DFT results

BaMgCu2 in P6_3/mmc, hexagonal, point defect Mn_Cu, 1 in 16 | optB86b-vdW (remark: doubtful: it includes the strain energy of another functional's geometry) | energy of substitution 1.42 eV
InGa6As7 in Cm, Te substituting for As (site 5 of 7), 1 in 21 | SevenNet-l3i5 (machine-learned potential) | energy of substitution 0.14 eV
B-V2O5 in C2/c, monoclinic, point defect Mo_V, 1 in 12 | DFT-PBEsol (remark: doubtful) | energy of substitution 0.85 eV
Ag3InAl2Se6 in I-4, tetragonal, point defect Pb_Al (site 3 of 3), 1 in 4 | DFT-PBEsol | energy of substitution 1.96 eV
In2Al2PSb3 in P1, triclinic, point defect As_Sb (site 1 of 3), 1 in 12 | DFT-r2SCAN | energy of substitution -0.36 eV
Ni2In3 in P-3m1, Bi substituting for In (11-fold site), 1 in 18 | MACE-MPA-0 (machine-learned potential) | energy of substitution 0.66 eV
alpha-SnO in P4/nmm, Lu substituting for Sn, 1 in 16 | r2SCAN+D3(BJ) | energy of substitution -3.26 eV
Mg5Pt6Al in Immm, orthorhombic, point defect Au_Pt (13-fold site), 1 in 12 | DFT-PBEsol (remark: doubtful) | energy of substitution 0.74 eV
V in Im-3m, cubic, point defect As_V, 1 in 32 | SevenNet-0 (machine-learned potential) | energy of substitution -1.76 eV
Al3B5P5As3 in P3m1, trigonal, point defect Hg_Al (site 2 of 3), 1 in 9 | DFT-PBEsol | energy of substitution 1.53 eV
MgZn6Te7 in R3m, rhombohedral, point defect Ga_Zn (site 5 of 6), 1 in 18 | r2SCAN+D4 (remark: doubtful) | energy of substitution 1.39 eV
Ti5Ni4P4 in P-1, Co substituting for Ni, 1 in 8 | DFT-PBEsol (remark: doubtful: it relaxed to a cell whose proportions differ from the given one's by over 8%) | energy of substitution 0.10 eV